{"compound": "CuV2O6", "space_group": "C2/c", "method": "r²SCAN", "11 component of the elastic stiffness tensor in Voigt notation [GPa]": 153, "12 component of the elastic stiffness tensor in Voigt notation [GPa]": 59.9, "13 component of the elastic stiffness tensor in Voigt notation [GPa]": 46.9, "22 component of the elastic stiffness tensor in Voigt notation [GPa]": 90.1, "23 component of the elastic stiffness tensor in Voigt notation [GPa]": 41.2, "33 component of the elastic stiffness tensor in Voigt notation [GPa]": 110}
{"compound": "KPrPdO3", "space_group": "C2/m", "method": "r²SCAN", "44 component of the elastic stiffness tensor in Voigt notation [GPa]": 26.2, "55 component of the elastic stiffness tensor in Voigt notation [GPa]": 30.0, "66 component of the elastic stiffness tensor in Voigt notation [GPa]": 61.7, "15 component of the elastic stiffness tensor in Voigt notation [GPa]": 16.0, "25 component of the elastic stiffness tensor in Voigt notation [GPa]": 4.9, "35 component of the elastic stiffness tensor in Voigt notation [GPa]": 0.7}
{"compound": "tetragonal TiVW₆ intermetallic", "space_group": "P4/mmm", "method": "r²SCAN", "11 component of the elastic stiffness tensor in Voigt notation [GPa]": 412, "12 component of the elastic stiffness tensor in Voigt notation [GPa]": 224, "13 component of the elastic stiffness tensor in Voigt notation [GPa]": 196, "33 component of the elastic stiffness tensor in Voigt notation [GPa]": 429, "44 component of the elastic stiffness tensor in Voigt notation [GPa]": 91.5, "66 component of the elastic stiffness tensor in Voigt notation [GPa]": 128}
{"compound": "cubic NbMo₂Cr intermetallic", "space_group": "F4̄3m", "method": "r²SCAN", "11 component of the elastic stiffness tensor in Voigt notation [GPa]": 408, "12 component of the elastic stiffness tensor in Voigt notation [GPa]": 123, "44 component of the elastic stiffness tensor in Voigt notation [GPa]": 66.9}